First-principles data

We ran r2SCAN with independent particles and G0W0's gap on antifluorite Mg<sub>2</sub>Ge (space group Fm-3m) (remark: on G0W0's gap) and found that its photovoltaic efficiency limit for an absorber thickness of 500 nm is 5.8 % and its abs. coeff. (1064 nm) is 0.00 per μm.